[DFT-PBEsol] hexagonal Zr5NiSb3 (space group P63/mcm, no. 193), Co_Ni center, 25% Co: mean density of states in a window of roughly ±0.4 eV centred on EF = 0.681 states/eV per atom